Simulation summary

Meep, on r2SCAN gives Cu3MoO6 (Pa-3, no. 205) (gap: own, wavelength: 260, period: 100, width: 30, height: 150) a wire-grid extinction ratio at 260 nm of 14.3 dB and a wire-grid transmittance at 260 nm of 52 %.